Computed values

formula; symmetry; system; functional; remark; result
Os2Al3; No. 139; O at a vacancy of Os near Os on Al's site, replacing one 2a Al atom; DFT (r2SCAN); it's magnetic in only some functionals; distance of the O defect from the nearest ideal Os lattice position 1.32 Å
2H-MoS2; P63/mmc; F on S's site next to interstitial H, 2H polytype, at the measured lattice, charge -1, Cs symmetry, local vibrational mode: the highest of 4; hybrid DFT (HSE06); -; harmonic frequency 1239 cm-1